According to HSE, Ca on Al's site next to Hf on Al's site in α-Al2O3 [R-3c] (charge -1, spin 1/2, about C3 symmetry, nucleus: Al with 6 O at 1.81 to 2.01 Å, 2.9 Å from the atom with the most spin, mean of 3 alike) has a ²⁷Al nuclear quadrupole coupling constant (NQCC) of 4.64 MHz, an asymmetry parameter η of 0.73, a N↑ − N↓ in the atom's Voronoi cell of 0.003 electrons, a s-projected spin magnetization within the atom's PAW sphere of 0.001 electrons and a d contribution to the site's PAW-sphere spin magnetisation of 0.001 electrons. At the r²SCAN on HSE06 geometries level, substitutional hafnium on the aluminum site neighboring substitutional hafnium on the aluminum site in AlN (charge 0, spin 1, about Cs symmetry, nucleus: Al with 4 N at 1.88 to 1.91 Å, 3.04 Å from the atom with the most spin) (remark: the ground state is unsure) shows a ²⁷Al nuclear quadrupole coupling constant (NQCC) of 2.95 MHz and a N↑ − N↓ in the atom's Voronoi cell of 0.082 electrons.